DFT results

## BaMg2Pb2 (space group P4/nmm, tetragonal), (100)-oriented surface, d_slab = 9.9 Å
DFT-PBE results
mean density of states in a window of roughly ±0.2 eV centred on EF: 0.372 states/eV per atom

## CuSb2GaSe5 (space group P3m1)
DFT-PBE results
mean density of states in a window of roughly ±0.2 eV centred on EF: 0.203 states/eV per atom

## Au5CuSn6 (space group P-3m1, trigonal), (10-10)-oriented surface, d_slab = 3.7 Å
DFT-PBEsol results
mean density of states in a window of roughly ±0.2 eV centred on EF: 0.598 states/eV per atom

## HfTe2 (space group P-3m1), sheet, 4 layers
PBE+D3(BJ) results
mean density of states in a window of roughly ±0.2 eV centred on EF: 0.282 states/eV per atom

## iron(II) selenide (FeSe) (space group P6_3/mmc, hexagonal), (10-10)-oriented surface, d_slab = 12.9 Å
DFT-PBEsol results
mean density of states in a window of roughly ±0.2 eV centred on EF: 1.116 states/eV per atom
near-EF spin polarization: -37.08 %
maximum spin magnetic moment on a single atom: 2.193 μ_B

## rutile-type molybdenum dioxide, (001)-oriented surface, d_slab = 4.0 Å
DFT-r2SCAN results
mean density of states in a window of roughly ±0.2 eV centred on EF: 0.237 states/eV per atom

## Fe2PtNi3 (space group P4/mmm, tetragonal)
WC results
mean density of states in a window of roughly ±0.2 eV centred on EF: 1.022 states/eV per atom
near-EF spin polarization: -56.29 %
maximum spin magnetic moment on a single atom: 2.734 μ_B

## Zr2Si (space group I4/mcm)
DFT (LDA) results
mean density of states in a window of roughly ±0.2 eV centred on EF: 0.509 states/eV per atom

## 1T-PtSSe
WC results
remark: doubtful
mean density of states in a window of roughly ±0.2 eV centred on EF: 0.160 states/eV per atom

## SrZn2Si2 (space group Imm2), (010) surface, 6.6 Å film
DFT-PBEsol results
remark: doubtful
mean density of states in a window of roughly ±0.2 eV centred on EF: 0.436 states/eV per atom

## rutile vanadium dioxide (space group P4_2/mnm, tetragonal), (100)-oriented surface, d_slab = 6.8 Å
DFT-r2SCAN results
mean density of states in a window of roughly ±0.2 eV centred on EF: 0.813 states/eV per atom

## FeB-type TiSi (space group Pnma), (010) surface, 7.2 Å film
DFT-PBE results
mean density of states in a window of roughly ±0.2 eV centred on EF: 0.693 states/eV per atom

## Zr2CN (space group P4/mmm, tetragonal), (110)-oriented surface, d_slab = 11.6 Å
RPBE results
mean density of states in a window of roughly ±0.2 eV centred on EF: 0.244 states/eV per atom

## HfZrTi2N4 (space group R-3m), (11-20) surface, 7.8 Å film
DFT-PBE results
mean density of states in a window of roughly ±0.2 eV centred on EF: 0.545 states/eV per atom

## NiAl, (110) film, about 8 Å thick
DFT-PBEsol results
mean density of states in a window of roughly ±0.2 eV centred on EF: 0.504 states/eV per atom

## CdMnTe2 (space group P-3m1, trigonal)
DFT-PBE results
remark: not the ground state
mean density of states in a window of roughly ±0.2 eV centred on EF: 0.307 states/eV per atom
mean magnitude of the group velocity on the Fermi surface: 3.630 10⁵ m/s
near-EF spin polarization: 12.17 %
maximum spin magnetic moment on a single atom: 4.207 μ_B